r2SCAN gives Hf2TiNi2 (P4/mbm) a Fermi-level density of states g(E_F) in the presence of SOC of 0.97 per eV per atom and a cohesive energy with SOC of 5.50 eV/atom.

r2SCAN predicts that Au7Zn2Ga2 (Imm2) has a real dielectric function ε_1(633 nm) of -17 and an imaginary part of the dielectric constant at a wavelength of 633 nm of 15.